{"compound": "BiCo2Ho5", "space_group": "I4/mcm", "method": "r2SCAN meta-GGA", "V/N [Å3/atom]": 24.3}